Relaxed structures from a DFT study of Ti on Al's site at the perfect basal screw dislocation in AlN (P63mc)

They can include metastable forms and reference structures, such as a clean host or a free molecule. Learned potentials proposed many of the starting structures, and made any amorphous part.

The defect in the dipole's cell (Al287N288Ti, charge +1), relaxed in r2SCAN:
576
Lattice="16.2484 -14.9327 1.5532 16.1962 14.9327 -1.5536 0 0 12.4276" pbc="T T T"
N 22.729 7.165 -0.654
Al 10.133 7.766 -0.599
Al 20.932 7.771 -0.476
N 20.941 9.664 -0.457
Al 11.937 10.241 -0.453
N 20.939 4.694 -0.357
Al 11.943 5.285 -0.384
N 11.93 7.182 -0.437
N 17.331 7.178 -0.364
Al 15.535 7.767 -0.358
N 15.539 9.661 -0.362
Al 17.332 10.254 -0.357
N 15.541 4.688 -0.274
Al 17.329 5.284 -0.284
N 17.329 12.149 -0.29
Al 15.537 12.736 -0.268
N 11.927 2.193 -0.158
Al 20.88 2.808 -0.174
N 17.317 2.195 -0.105
Al 15.526 2.79 -0.123
N 15.554 -0.297 0.126
Al 17.336 0.296 0.106
N 20.937 -0.306 0.2
Al 11.956 0.292 0.163
N 3.776 2.203 0.179
Al 29.079 2.79 0.159
N 17.347 -2.784 0.294
Al 15.553 -2.195 0.27
Al 22.705 0.241 0.309
N 25.441 2.183 0.276
N 11.96 -2.798 0.36
Al 20.942 -2.212 0.389
N 10.197 -0.306 0.354
Al 10.175 -2.19 0.504
Al 7.443 2.794 0.517
N 10.161 -5.273 0.624
Al 22.756 -4.672 0.625
N 22.745 -2.76 0.596
N 7.44 4.691 0.58
Al 25.477 5.274 0.582
N 26.386 -5.265 0.929
Al 6.536 -4.669 0.931
N 9.215 7.179 0.939
Al 23.644 7.766 0.872
N 6.525 -2.773 0.96
Al 26.401 -2.199 1.044
N 23.659 4.66 0.969
Al 9.226 5.277 0.953
N 20.026 7.181 1.095
Al 12.839 7.766 1.123
N 12.842 9.66 1.108
Al 20.029 10.255 1.114
N 28.185 -2.796 1.192
Al 4.734 -2.196 1.17
N 26.414 -0.304 1.185
N 9.178 2.191 1.237
Ti 23.72 2.729 1.157
N 12.848 4.69 1.197
Al 20.017 5.294 1.195
N 14.634 7.177 1.196
Al 18.228 7.771 1.181
N 18.235 9.664 1.188
Al 14.637 10.248 1.191
Al 6.482 0.329 1.301
N 18.233 4.691 1.278
Al 14.639 5.281 1.262
N 14.636 12.144 1.269
Al 18.23 12.74 1.271
N 4.721 -0.3 1.37
N 31.782 -0.298 1.428
Al 28.188 0.278 1.38
N 14.625 2.195 1.447
N 19.988 2.192 1.404
Al 12.837 2.795 1.381
Al 18.203 2.794 1.429
Al 1.124 0.3 1.455
N 14.661 -12.741 1.658
Al 18.245 -12.134 1.692
N 12.87 -0.302 1.732
N 18.241 -0.3 1.686
Al 14.647 0.295 1.661
Al 20.018 0.298 1.709
N 28.167 2.182 1.698
N 18.257 -10.235 1.836
Al 14.671 -9.652 1.845
N 14.655 -2.789 1.839
Al 18.244 -2.2 1.842
Al 4.684 2.81 1.775
N 12.876 -10.25 1.905
Al 20.049 -9.638 1.925
N 14.656 -7.758 1.912
Al 18.252 -7.163 1.929
N 18.253 -5.268 1.922
Al 14.656 -4.683 1.917
N 20.038 -2.788 1.942
Al 12.863 -2.197 1.886
Al 9.222 0.279 1.9
N 6.437 2.181 1.936
Al 26.424 2.801 1.873
N 20.048 -7.744 2.016
Al 12.865 -7.165 1.982
N 12.863 -5.276 1.999
Al 20.048 -4.686 1.997
N 23.71 -0.277 1.972
N 9.237 -2.778 2.103
N 26.382 4.679 2.098
Al 6.506 5.275 2.123
N 9.239 -7.772 2.164
Al 23.669 -7.166 2.234
N 23.676 -5.258 2.202
Al 9.248 -4.675 2.193
Al 23.676 -2.197 2.165
N 7.454 -5.271 2.46
Al 25.471 -4.679 2.467
Al 7.455 -2.184 2.501
N 22.729 7.156 2.451
Al 10.133 7.765 2.508
N 25.458 -2.77 2.555
N 10.157 4.688 2.554
Al 22.706 5.272 2.574
Al 20.931 7.769 2.631
N 20.941 9.662 2.65
N 3.825 -2.784 2.724
N 7.501 -0.291 2.709
Al 11.943 5.285 2.723
N 11.93 7.182 2.669
N 17.33 7.179 2.743
Al 15.534 7.767 2.749
N 15.538 9.662 2.744
Al 11.936 10.242 2.654
Al 17.332 10.254 2.75
Al 29.093 -2.202 2.774
Al 25.448 0.262 2.751
N 22.608 2.147 2.827
Al 10.152 2.801 2.779
N 15.539 4.688 2.832
N 20.923 4.694 2.751
Al 17.327 5.285 2.824
N 17.329 12.149 2.816
Al 15.537 12.737 2.839
N 29.095 -0.305 2.921
N 11.927 2.193 2.949
Al 20.864 2.799 2.93
N 2.028 -0.295 2.982
Al 3.81 0.312 2.972
Al 30.879 0.291 2.998
N 17.311 2.195 3.004
Al 15.522 2.791 2.985
N 17.347 -12.735 3.221
Al 15.562 -12.143 3.231
N 15.551 -0.298 3.233
Al 17.333 0.296 3.214
N 20.929 -0.314 3.309
Al 11.955 0.291 3.27
N 3.776 2.203 3.286
Al 29.075 2.79 3.273
N 15.565 -10.246 3.383
Al 17.357 -9.648 3.397
N 17.345 -2.786 3.402
Al 15.552 -2.196 3.377
Al 22.689 0.291 3.417
N 25.362 2.191 3.354
N 20.957 -10.224 3.479
Al 11.981 -9.646 3.487
N 11.953 -7.756 3.542
N 17.351 -7.752 3.474
Al 15.557 -7.165 3.467
N 15.556 -5.272 3.471
Al 17.35 -4.682 3.467
N 11.959 -2.798 3.467
Al 20.942 -2.212 3.498
N 10.197 -0.306 3.461
Al 20.958 -7.165 3.587
N 20.962 -5.264 3.568
Al 11.958 -4.688 3.559
Al 10.175 -2.191 3.611
Al 7.443 2.794 3.624
Al 10.159 -7.168 3.705
N 10.16 -5.275 3.729
Al 22.755 -4.675 3.732
N 22.742 -2.769 3.704
N 7.44 4.69 3.687
Al 25.447 5.274 3.708
N 22.753 -7.756 3.762
N 26.386 -5.266 4.035
Al 6.536 -4.669 4.038
N 9.215 7.177 4.046
Al 23.644 7.766 3.982
N 6.524 -2.773 4.066
N 23.66 4.67 4.093
Al 9.226 5.276 4.06
Al 26.4 -2.196 4.154
Al 23.642 2.774 4.22
N 20.025 7.182 4.203
Al 12.839 7.766 4.23
N 12.843 9.659 4.214
Al 20.029 10.254 4.221
N 28.184 -2.795 4.299
Al 4.734 -2.196 4.277
N 26.415 -0.301 4.296
N 9.178 2.191 4.344
N 12.848 4.69 4.304
Al 20.014 5.293 4.306
N 14.634 7.177 4.303
Al 18.228 7.771 4.289
N 18.235 9.664 4.295
Al 14.637 10.248 4.298
Al 6.482 0.329 4.408
N 18.228 4.692 4.386
Al 14.639 5.281 4.37
N 14.636 12.144 4.376
Al 18.231 12.739 4.377
N 4.722 -0.3 4.477
N 31.782 -0.298 4.534
Al 28.183 0.284 4.489
N 19.977 2.192 4.515
Al 12.836 2.794 4.489
Al 18.199 2.794 4.539
Al 1.124 0.3 4.561
N 14.624 2.195 4.556
N 14.657 -12.741 4.767
Al 18.245 -12.134 4.799
N 12.869 -0.302 4.839
N 18.237 -0.301 4.794
Al 14.646 0.295 4.769
Al 20.014 0.299 4.814
N 28.14 2.188 4.799
N 18.257 -10.236 4.943
N 14.655 -2.789 4.946
Al 18.244 -2.2 4.949
Al 4.684 2.81 4.882
N 12.875 -10.25 5.012
Al 14.669 -9.652 4.952
Al 20.049 -9.639 5.032
N 14.655 -7.758 5.019
Al 18.252 -7.163 5.036
N 18.253 -5.268 5.029
Al 14.656 -4.683 5.024
Al 12.863 -2.197 4.993
Al 9.222 0.278 5.007
N 6.438 2.18 5.043
Al 26.372 2.797 4.961
N 20.048 -7.745 5.123
Al 12.863 -7.166 5.09
N 12.862 -5.276 5.105
Al 20.048 -4.685 5.105
N 20.038 -2.788 5.051
N 23.716 -0.296 5.072
N 9.237 -2.779 5.209
N 26.378 4.676 5.204
Al 6.506 5.274 5.23
N 9.238 -7.766 5.272
Al 23.669 -7.168 5.341
N 23.676 -5.261 5.309
Al 9.248 -4.676 5.299
Al 23.675 -2.199 5.272
N 7.453 -5.27 5.565
Al 25.471 -4.681 5.574
Al 7.455 -2.185 5.608
N 22.728 7.167 5.56
Al 10.134 7.764 5.615
N 25.459 -2.775 5.662
N 10.157 4.688 5.661
Al 22.723 5.273 5.66
Al 20.933 7.77 5.739
N 3.825 -2.784 5.83
N 7.501 -0.291 5.816
Al 11.944 5.284 5.831
N 11.931 7.181 5.776
N 20.94 9.664 5.757
Al 11.938 10.241 5.76
Al 29.094 -2.201 5.879
Al 25.444 0.263 5.863
N 22.645 2.167 5.873
Al 10.152 2.801 5.886
N 15.539 4.688 5.94
N 20.93 4.698 5.855
Al 17.327 5.285 5.932
N 17.331 7.179 5.851
Al 15.535 7.767 5.856
N 15.539 9.662 5.851
Al 17.332 10.254 5.857
N 17.329 12.149 5.923
Al 15.538 12.737 5.945
N 29.096 -0.303 6.026
Al 20.89 2.801 6.02
N 2.029 -0.295 6.089
Al 3.81 0.312 6.078
Al 30.879 0.292 6.104
N 11.927 2.193 6.056
N 17.311 2.195 6.115
Al 15.523 2.791 6.094
N 17.346 -12.735 6.328
Al 15.561 -12.142 6.338
N 15.551 -0.298 6.341
Al 17.333 0.296 6.321
N 20.937 -0.307 6.411
Al 11.955 0.291 6.377
N 3.776 2.202 6.393
Al 29.064 2.79 6.372
N 15.565 -10.245 6.489
Al 17.357 -9.647 6.504
N 17.345 -2.785 6.51
Al 15.552 -2.196 6.484
Al 22.697 0.311 6.489
N 25.392 2.185 6.497
N 20.957 -10.224 6.586
Al 11.972 -9.65 6.593
N 11.952 -7.758 6.649
N 17.351 -7.752 6.581
Al 15.557 -7.166 6.574
N 15.556 -5.272 6.578
Al 17.35 -4.682 6.574
N 11.96 -2.798 6.574
Al 20.947 -2.207 6.604
N 10.197 -0.306 6.568
Al 20.958 -7.166 6.694
N 20.962 -5.266 6.675
Al 11.958 -4.688 6.666
Al 10.174 -2.191 6.718
Al 7.443 2.793 6.731
Al 10.159 -7.167 6.81
N 10.161 -5.273 6.836
Al 22.755 -4.677 6.839
N 22.742 -2.774 6.812
N 7.441 4.69 6.794
Al 25.45 5.275 6.81
N 22.753 -7.757 6.869
N 26.387 -5.268 7.142
Al 6.536 -4.67 7.145
Al 23.644 7.768 7.087
N 6.524 -2.773 7.173
N 23.666 4.678 7.197
Al 9.226 5.276 7.167
N 9.216 7.177 7.153
Al 26.403 -2.201 7.258
Al 23.666 2.786 7.268
N 20.026 7.182 7.311
Al 12.84 7.765 7.337
N 12.844 9.658 7.321
Al 20.029 10.254 7.328
N 28.187 -2.797 7.405
Al 4.734 -2.197 7.384
N 26.424 -0.31 7.401
N 12.849 4.69 7.412
Al 20.021 5.291 7.408
N 14.635 7.177 7.41
Al 18.229 7.771 7.396
N 18.235 9.664 7.402
Al 14.638 10.247 7.405
Al 6.482 0.328 7.515
N 9.178 2.191 7.452
N 18.234 4.692 7.493
Al 14.64 5.281 7.478
N 14.638 12.143 7.482
Al 18.231 12.739 7.484
N 4.721 -0.301 7.583
N 31.783 -0.298 7.639
Al 28.188 0.283 7.595
N 19.996 2.195 7.617
Al 12.837 2.794 7.596
Al 18.212 2.794 7.642
Al 1.125 0.3 7.667
N 14.625 2.196 7.664
N 14.651 -12.74 7.87
Al 18.245 -12.134 7.906
N 12.869 -0.301 7.947
N 18.243 -0.299 7.899
Al 14.647 0.295 7.876
Al 20.022 0.302 7.916
N 28.153 2.185 7.911
N 18.258 -10.235 8.05
Al 4.684 2.81 7.989
N 12.873 -10.249 8.117
Al 14.667 -9.653 8.058
Al 20.049 -9.639 8.139
N 14.655 -7.758 8.125
Al 18.252 -7.163 8.143
N 18.254 -5.267 8.136
Al 14.656 -4.683 8.131
N 14.655 -2.789 8.054
Al 12.863 -2.197 8.1
Al 18.246 -2.198 8.055
Al 9.222 0.278 8.114
Al 26.388 2.798 8.063
N 20.048 -7.745 8.23
Al 12.863 -7.166 8.196
N 12.862 -5.276 8.212
Al 20.049 -4.684 8.21
N 20.04 -2.786 8.157
N 23.724 -0.294 8.174
N 6.438 2.18 8.15
N 9.237 -2.778 8.316
N 26.383 4.679 8.311
Al 6.506 5.274 8.337
N 9.24 -7.763 8.379
Al 23.67 -7.169 8.448
N 23.677 -5.263 8.416
Al 9.248 -4.675 8.406
Al 23.677 -2.197 8.373
N 7.455 -5.267 8.673
Al 25.472 -4.682 8.68
Al 7.455 -2.185 8.715
N 22.729 7.169 8.668
Al 10.134 7.764 8.722
N 25.461 -2.778 8.767
N 10.157 4.688 8.768
Al 22.727 5.276 8.754
Al 20.934 7.77 8.845
N 3.825 -2.784 8.938
N 7.501 -0.291 8.923
Al 11.944 5.284 8.938
N 11.93 7.181 8.883
N 20.94 9.664 8.864
Al 11.939 10.239 8.867
Al 29.096 -2.204 8.985
Al 25.453 0.262 8.953
N 22.659 2.169 8.978
Al 10.152 2.801 8.993
N 15.542 4.688 9.047
N 20.937 4.7 8.963
Al 17.331 5.283 9.038
N 17.331 7.178 8.958
Al 15.536 7.767 8.963
N 15.539 9.661 8.958
Al 17.332 10.254 8.964
N 17.329 12.149 9.03
N 29.101 -0.306 9.132
Al 20.904 2.804 9.124
Al 15.538 12.736 9.052
N 2.028 -0.295 9.196
Al 3.81 0.312 9.185
Al 30.882 0.292 9.21
N 11.927 2.193 9.163
N 17.321 2.195 9.22
Al 15.529 2.79 9.2
N 17.345 -12.735 9.433
Al 15.56 -12.142 9.441
N 15.554 -0.297 9.447
Al 17.337 0.296 9.426
N 20.942 -0.305 9.517
Al 11.955 0.292 9.484
N 3.776 2.202 9.5
Al 29.075 2.79 9.476
N 15.565 -10.245 9.595
Al 17.357 -9.647 9.61
N 17.347 -2.784 9.616
Al 15.553 -2.195 9.591
Al 22.702 0.312 9.583
N 25.416 2.186 9.61
N 20.957 -10.224 9.693
Al 11.976 -9.649 9.698
N 17.351 -7.752 9.688
Al 15.557 -7.165 9.68
N 15.557 -5.271 9.684
Al 17.35 -4.681 9.681
N 11.96 -2.797 9.681
Al 20.949 -2.206 9.708
N 10.197 -0.306 9.675
N 11.954 -7.756 9.756
Al 20.958 -7.165 9.8
N 20.963 -5.264 9.781
Al 11.959 -4.687 9.773
Al 10.175 -2.191 9.825
Al 7.443 2.794 9.838
Al 10.161 -7.165 9.915
N 10.161 -5.271 9.944
Al 22.756 -4.676 9.944
N 22.745 -2.77 9.916
N 7.44 4.691 9.901
Al 25.461 5.282 9.911
N 22.753 -7.756 9.977
N 26.387 -5.267 10.25
Al 23.646 7.769 10.192
Al 6.536 -4.669 10.252
N 6.524 -2.773 10.28
Al 23.72 2.807 10.322
N 23.673 4.684 10.299
Al 9.226 5.276 10.274
N 9.215 7.178 10.26
Al 26.405 -2.205 10.36
N 20.027 7.181 10.418
Al 12.84 7.765 10.444
N 12.843 9.659 10.429
Al 20.029 10.255 10.435
N 28.189 -2.799 10.511
Al 4.734 -2.196 10.491
N 26.427 -0.313 10.499
N 12.849 4.69 10.519
Al 20.022 5.291 10.512
N 14.635 7.177 10.517
Al 18.23 7.771 10.502
N 18.235 9.664 10.509
Al 14.638 10.247 10.512
Al 6.482 0.328 10.622
N 9.178 2.191 10.558
N 18.237 4.69 10.601
Al 14.64 5.281 10.584
N 14.637 12.143 10.59
Al 18.23 12.74 10.592
N 4.721 -0.3 10.691
N 31.783 -0.298 10.748
Al 28.194 0.279 10.698
N 20.014 2.194 10.73
Al 12.838 2.794 10.702
Al 18.218 2.792 10.749
Al 1.125 0.3 10.775
N 14.626 2.195 10.769
N 14.659 -12.741 10.977
Al 18.245 -12.134 11.012
N 18.247 -0.297 11.006
Al 14.647 0.295 10.982
Al 20.026 0.298 11.022
N 28.17 2.182 11.016
N 12.87 -0.301 11.053
Al 4.684 2.81 11.096
N 12.877 -10.249 11.223
N 18.257 -10.235 11.156
Al 14.67 -9.652 11.164
Al 20.049 -9.638 11.246
N 14.656 -7.757 11.233
Al 18.252 -7.163 11.25
N 18.254 -5.267 11.242
Al 14.656 -4.683 11.237
N 14.655 -2.788 11.16
Al 12.863 -2.196 11.206
Al 18.246 -2.198 11.161
Al 9.221 0.278 11.221
Al 26.416 2.795 11.157
N 20.048 -7.744 11.337
Al 12.864 -7.166 11.302
N 12.863 -5.276 11.319
Al 20.049 -4.684 11.316
N 20.041 -2.785 11.261
N 23.717 -0.28 11.288
N 6.437 2.18 11.257
N 9.237 -2.778 11.423
N 26.389 4.673 11.414
Al 6.506 5.275 11.443
N 9.243 -7.761 11.486
N 23.676 -5.258 11.524
Al 9.248 -4.675 11.513
Al 23.678 -2.197 11.475
Al 23.67 -7.166 11.555
N 7.455 -5.267 11.781
Al 25.472 -4.68 11.787
Al 7.455 -2.185 11.822
Al 22.72 5.278 11.846
N 25.46 -2.771 11.873
N 10.157 4.688 11.875
N 3.825 -2.784 12.045
N 7.501 -0.291 12.03
Al 25.461 0.248 12.047
Al 29.095 -2.204 12.093
Al 10.152 2.801 12.1
N 29.098 -0.307 12.241
N 22.681 2.18 12.158
N 2.028 -0.295 12.303
Al 3.81 0.312 12.292
Al 30.881 0.291 12.318
N 17.347 -12.735 12.541
Al 15.562 -12.143 12.549
N 15.565 -10.245 12.703
Al 17.357 -9.647 12.717
N 20.957 -10.224 12.799
Al 11.983 -9.648 12.804
N 17.351 -7.752 12.794
Al 15.558 -7.165 12.787
N 15.557 -5.271 12.791
Al 17.35 -4.681 12.787
N 11.954 -7.757 12.864
Al 20.959 -7.164 12.907
N 20.964 -5.262 12.888
Al 11.959 -4.687 12.88
Al 10.161 -7.165 13.022
N 22.753 -7.755 13.083
